Calculated properties

When In4N3Sb in Pm is calculated with v2-sregTM, the computed VBM–CBM gap is 0.00 eV.
We ran HISS on YMgAl in Imma (on the lattice of CaMgAl) and found that its computed VBM–CBM gap is 0.00 eV.